Computed values

| formula | symmetry | case | method | remark | formation energy [eV/atom] | measured |
|---|---|---|---|---|---|---|
| SrAg2Al2 | P4/nmm | - | GGA-PBEsol | - | -0.27 | - |
| uranium arsenide | P63/mmc | starting prototype: wurtzite | r²SCAN | - | -0.86 | UAs (Fm-3m): formation enthalpy -234.3 kJ/mol (298 K) |
| SnReS4 | Pmma | - | PET-OMat-S (machine-learned potential) | doubtful: the cells may differ in a second way, such as a distortion that only some of them made, so their differences needn't come from the stated change | -0.18 | - |
| Sr2ZrPd3Sb4 | P-4m2 | - | LDA | - | -0.81 | - |